Calculated properties

- AgBS2 (No. 9), at 4 GPa: HSE06 computed lowest direct band-gap energy E_dir 1.788 eV